Simulation summary

Q: What does r2SCAN give for BaTa8O14 (space group #55)?
A: The nearest neighbours (Ta–O) is 1.95 Å and the nearest neighbours (Ba–O) is 2.79 Å.

Q: What does r2SCAN give for Ba3Cu4As4 (space group #12)?
A: The nearest neighbours (Cu–As) is 2.39 Å and the nearest neighbours (Ba–Cu) is 3.09 Å.